a CsTlZnSiTe₄(010) slab [C2/c, No. 15] was studied in r2SCAN, where its surface energy equals 0.0 J/m².